When NiPdAu2 (P4/mmm) is calculated with r2SCAN meta-GGA, the electronic density of states N(E_F) with SO coupling is 0.69 per eV per atom.
When AlCl3O2S (P-1) is calculated with r²SCAN+rVV10, the main component V_zz of the EFG tensor at Al is 2.00 ×10²¹ V/m², the EFG asymmetry parameter η at the Al site is 0.91, the absolute value of the nuclear quadrupole coupling constant of aluminum is 7.09 MHz, the position of the highest-frequency peak in the aluminum NQR spectrum is 1.90 MHz, the main component V_zz of the EFG tensor at S is -21.0 ×10²¹ V/m² and the EFG asymmetry parameter η at the S site is 0.03.
When AmO6PaRa2 (Fm-3m) is calculated with r2SCAN meta-GGA, the energy above the convex hull is 0.0 meV per atom, the atomization energy per atom is 6.23 eV/atom, the density is 9.33 g/cm³ and the ΔE_f with SOC is -3.397 eV/atom.
We ran r2SCAN meta-GGA on HfNZr4 (C2/c) and found that its shear modulus μ is 60.6 GPa, its Young's modulus of elasticity is 156 GPa, its Poisson's ratio σ is 0.29, its density is 7.74 g/cm³, its bulk modulus of elasticity is 121 GPa and its universal anisotropic index is 0.13.
When AlCo9V2 (P4/mmm) is calculated with r2SCAN meta-GGA, the spectral position of the reflectivity minimum is 460 nm and the reflectance at the dip is 60 %.
When Ba3GeIn2Si (Imm2) is calculated with r2SCAN meta-GGA, the ε″ (interband, 3 eV) is 12 and the ε″ (interband, 5 eV) is 5.4.
We ran r2SCAN meta-GGA on CaGa4Ir (Cmcm) and found that its absorption cross section per particle volume (C_abs/V) for a small sphere immersed in water, 400 to 700 nm is 16 μm²/μm³ and its absorption cross section per particle volume (C_abs/V) for a small sphere immersed in water, 700 to 1350 nm is 4.1 μm²/μm³.
We ran r2SCAN meta-GGA on Co2Na5O5 (C2/c) and found that its antiferromagnetic-to-paramagnetic transition temperature is 55 K, its mean-field transition temperature T_MF is 322 K, its Θ_CW is -69 K and its maximum magnon propagation speed is 9.3 km/s.
We ran r2SCAN meta-GGA on Bi2Si2Ti5 (Cmce) and found that its unscreened Drude plasma energy is 1.80 eV, its smallest principal value of unscreened ħω_p is 1.58 eV, its lowest plasmon energy is 17.59 eV, its solar absorptance of an opaque sample is 47 %, its visible light transmission (VLT) through a 10 nm film is 29 % and its hyperbolic bandwidth is 0.00 eV.
We ran r2SCAN meta-GGA on Ag2CrS6V2 (C2/m) and found that its silver 4d occupation number per atom is 9.8, its DOS-weighted average of E − E_VBM over occupied Ag 4d states is -3.83 eV, its chromium 3d occupation number per atom is 4.8, its DOS-weighted average of E − E_VBM over occupied Cr 3d states is -2.42 eV, its vanadium 3d occupation number per atom is 3.7 and its DOS-weighted average of E − E_VBM over occupied V 3d states is -2.36 eV.
We ran r2SCAN meta-GGA on MnPd14Ta (P4/mmm) and found that its net magnetic moment μ is 0.32 μB/atom.
When τ7-Al3Fe2Si3 is calculated with r2SCAN meta-GGA, the Fe 3d contribution to N(E_F) in states per eV per Fe atom is 0.49, the Al 3p contribution to N(E_F) in states per eV per Al atom is 0.089 and the Si 3p contribution to N(E_F) in states per eV per Si atom is 0.12.
When La3CoGa10 (Pmmm) is calculated with r2SCAN meta-GGA, the plasma frequency is 3.04 eV, the rms band velocity at the Fermi level is 4.66 ×10⁵ m/s, the electrical resistivity times electron MFP is 26.2 ×10⁻¹⁶ Ω m², the lowest free-carrier plasma energy is 1.79 eV, the maximum plasma frequency is 3.59 eV and the ρλ product along the best axis is 19.6 ×10⁻¹⁶ Ω m².
We ran r²SCAN+U on CrHfNbO6 (P42nm) and found that its average Bader volume per Cr atom is 7.8 Å³, its average Bader volume per Hf atom is 9.9 Å³, its average Bader volume per Nb atom is 8.9 Å³ and its average Bader volume per O atom is 12.7 Å³.
When CsF3H2 (P212121) is calculated with r2SCAN meta-GGA, the formation energy is -2.20 eV/atom.
When Au2InZn8 (C2/m) is calculated with r2SCAN meta-GGA, the real part of the dielectric constant at a wavelength of 633 nm is -24 and the optical dielectric constant (imaginary part, 633 nm) is 27.
When Cs3VO2S2 (Imm2) is calculated with r²SCAN+rVV10, the energy spacing of the two uppermost valence bands is 0.01 eV.
When AsCaSbSrZn (Cmc21) is calculated with r²SCAN+rVV10 shifted to the HSE06 gap, the a-axis refractive index at 589 nm is 3.61, the index of refraction for b-polarized light (589 nm) is 3.59 and the refractive index at 589 nm for light polarized along c is 3.71.
When Co3(BO3)(PO4) (cobalt borate phosphate) (Cm) is calculated with r²SCAN+U, the net magnetic moment μ is 0.00 μB/atom.
When AuCo3Sb12 (R-3) is calculated with r²SCAN+rVV10, the average Bader volume per Co atom is 13.8 Å³, the average Bader volume per Au atom is 23.7 Å³ and the average Bader volume per Sb atom is 26.8 Å³.
We ran r²SCAN+rVV10 on Bi3S8Tl4Tm (R-3m) and found that its m_e* is 0.21 mₑ.
When KFe4HC13O13 (Cc) is calculated with r²SCAN+rVV10, the pressure derivative of the band gap is 16.0 meV/GPa, the computed band-gap deformation potential dE_g/d ln V is -0.25 eV, the computed change in the smallest direct energy gap per unit volumetric strain is -0.28 eV and the bulk modulus of elasticity is 15.9 GPa.
We ran r2SCAN meta-GGA on LuO7Si2Y (C2) and found that its single-crystal elastic constant C11 is 318 GPa, its single-crystal elastic constant C12 is 93.4 GPa, its single-crystal elastic constant C13 is 115 GPa, its single-crystal elastic constant C22 is 209 GPa, its single-crystal elastic constant C23 is 126 GPa and its single-crystal elastic constant C33 is 216 GPa.
When antiperovskite OPbYb3 is calculated with r2SCAN meta-GGA, the real part of the dielectric constant at a wavelength of 633 nm is 5.5 and the optical dielectric constant (imaginary part, 633 nm) is 12.
When O9Pt3Sr2 (I23) is calculated with r2SCAN meta-GGA, the formation energy is -1.40 eV/atom.
We ran r²SCAN shifted to the HSE06 gap on HLi4O15P5 (P-1) and found that its threshold energy for direct absorption of 1 per micrometer is 8.48 eV, its computed absorption onset relative to the band gap is 0.50 eV, its threshold energy for direct absorption of 10 per micrometer is 9.45 eV, its direct absorption coefficient at 589 nm is 0.00 per μm and its η_max of an ideal 0.5 μm thick solar cell (direct transitions only) is 0.0 %.
When F6LiNp (Fm-3m) is calculated with r2SCAN meta-GGA, the average volume per atom is 17.0 Å³ per atom.
We ran r2SCAN meta-GGA on HfN3Zr5 (Cmmm) and found that its unscreened Drude plasma energy is 3.89 eV, its smallest principal value of unscreened ħω_p is 2.94 eV, its solar absorptance of an opaque sample is 49 %, its visible light transmission (VLT) through a 10 nm film is 33 % and its mean imaginary part of the interband dielectric function from 800 to 2500 nm is 23.
We ran r2SCAN meta-GGA on CuNb2O9Sr3 (C2/m) and found that its bulk elastic modulus is 145 GPa.
We ran HSE06 hybrid DFT on beta-copper(II) pyrophosphate and found that its computed band gap is 4.25 eV.
We ran HSE06 hybrid DFT on Al2MgS6Te (C2/c) and found that its computed lowest direct bandgap is 2.46 eV, its computed electronic band gap E_g with SOC included is 2.29 eV and its computed direct gap E_g,dir with spin-orbit coupling included is 2.40 eV.
When B2CoN2RhY2 (P-4m2) is calculated with r2SCAN meta-GGA, the ε″ (interband, 3 eV) is 11 and the ε″ (interband, 5 eV) is 5.9.